Calculated properties

## Ca2Mg6Y [#191], (11-20) surface plane, 13.6 Å film
GGA-PBEsol results
remark: doubtful
density of states within about 0.2 eV of the Fermi level: 1.066 states/eV per atom

## Mn6Ge2P [P-62m], neutral Ge vacancy, 27-atom cell
GGA-PBEsol results
remark: doubtful: it relaxed to a cell whose proportions differ from the given one's by over 8%
density of states within about 0.4 eV of the Fermi level: 0.900 states/eV per atom
spin polarisation near the Fermi level: 33.00 %
net spin moment of the cell: 24.76 μB
largest spin moment on one atom: 2.814 μB

## W4MoO12 [#139]
HISS results
density of states within about 0.4 eV of the Fermi level: 0.180 states/eV per atom
spin polarisation near the Fermi level: 57.22 %
largest spin moment on one atom: 0.944 μB

## La3Cu4Al4 [I-42m], Zn substituting for Cu, 1 in 12
HSE06 hybrid DFT results
density of states within about 0.4 eV of the Fermi level: 0.396 states/eV per atom

## InGa2Al2P3Sb2 [#5]
MS2 results
remark: doubtful: it includes the strain energy of another functional's geometry
formation energy: -0.30 eV/atom

## BaO6Cl2 [Fdd2], (010) surface, 10.0 Å film
GGA-PBEsol results
ionization potential: 7.21 eV

## Cd2Hg2SSe3 [#156], (11-20) surface plane, 4.3 Å film
GGA-PBEsol results
electron affinity: 3.93 eV

## Pd3Zn2O8 [#12]
GGA-PBEsol results
volume: 11.2 Å³/atom

## SrCaCu2F8 [#82], neutral H interstitial defect, 24-atom cell
LDA+U results
net spin moment of the cell: 3 μB
largest spin moment on one atom: 0.734 μB

## Co3CdN [#221]
GGA-PBEsol results
density of states within about 0.4 eV of the Fermi level: 1.040 states/eV per atom
spin polarisation near the Fermi level: -40.66 %
largest spin moment on one atom: 1.008 μB

## BaHf4S8 [R-3m], neutral S vacancy (site 1 of 2), 26-atom cell
r2SCAN meta-GGA results
mean outward shift of the defect site's first shell of neighbours: -0.012 Å
largest shift of a host atom: 0.034 Å

## Ba2ScBiO6 [#148], Cl incorporated on the O sublattice, 1 in 18
r2SCAN meta-GGA results
theoretical widest gap near the Fermi level: 1.829 eV
theoretical gap between filled and empty levels: 0.322 eV

## In2Sn [#12], (100) surface plane, 10.0 Å film
MS-B86bl results
remark: doubtful: it includes the strain energy of another functional's geometry
surface energy: 0.38 J/m2

## ScZn2 [#189], neutral Zn vacancy (next to 6 Sc and 3 Zn), 27-atom cell
r2SCAN meta-GGA results
density of states within about 0.4 eV of the Fermi level: 0.567 states/eV per atom

## Ti4S6TeSe [#8]
r2SCAN+D3(BJ) results
density: 3.963 g/cm³
mean distance to the nearest neighbour: 2.442 Å
lattice constant a: 11.97 Å
lattice constant b: 6.897 Å
lattice constant c: 8.450 Å
β of the conventional cell: 134.8 °

## Pt5S5Se4Te [#156], neutral Pt vacancy (site 5 of 5), 45-atom cell
r2SCAN+D3(BJ)-ATM results
density of states within about 0.4 eV of the Fermi level: 0.284 states/eV per atom